| crystal | symmetry | theory | result |
|---|---|---|---|
| ordered SnHf0.25Zr0.75S3 | Pm, no. 6 | DFT (r2SCAN) | mass per unit volume 4.386 g/cm3; mean nearest-neighbour distance 2.562 Å; lattice constant a 9.441 Å; b-axis length 3.732 Å; unit-cell edge length c 14.10 Å; cell angle beta (conventional cell) 90.12 ° |
| Zr3Nb3Sn2Pb | P-62m | DFT (r2SCAN) | mass per unit volume 8.548 g/cm3; mean nearest-neighbour distance 2.883 Å; lattice constant a 7.671 Å; unit-cell edge length c 3.801 Å; average distance d_avg from Nb to the 4 nearest atoms 2.820 Å |
| CoCu3NiRu2 | Imm2, no. 44 | DFT (r2SCAN) | mass per unit volume 10.06 g/cm3; mean nearest-neighbour distance 2.518 Å; lattice constant a 2.518 Å; b-axis length 3.695 Å; unit-cell edge length c 18.10 Å; average distance d_avg from Ni to the 12 nearest atoms 2.565 Å |
| ordered In0.4Al0.2Ga0.4P0.8As0.2 | Cm, no. 8 | DFT (r2SCAN) | mass per unit volume 4.332 g/cm3; mean nearest-neighbour distance 2.410 Å; lattice constant a 20.80 Å; b-axis length 4.006 Å; unit-cell edge length c 5.689 Å; cell angle beta (conventional cell) 105.9 ° |